Simulation summary

formula & space group & system & theory & remark & result & experiment \\
\hline
bromellite (BeO) & - & +2.4% biaxial strain in the (10-10) plane, other dimensions held & DFT-PBEsol & without LO-TO splitting & ω_max(Γ) 840 cm-1 & unstrained BeO (bromellite, P63mc): highest zone-centre phonon = 1097 cm⁻¹ (Raman) \\
Ge8S3Se3Te2 & Pm & - & rev-vdW-DF2 & - & lattice constant a 4.459 Å; unit-cell parameter b 3.897 Å; c lattice constant 21.91 Å; volumetric mass density 5.100 g/cc; mean nearest-neighbour (NN) spacing 2.539 Å; β (conventional cell) 90.03 degrees & - \\